Calculated properties

Within SCAN+rVV10, Cs2NaNF6 (Fm-3m) is found to have a calculated VBM–CBM gap of 3.2 eV.
KAg₃S₂ (R3̄m) was studied in HSE06 (remark: doubtful), where its calculated direct band gap equals 0.684 eV.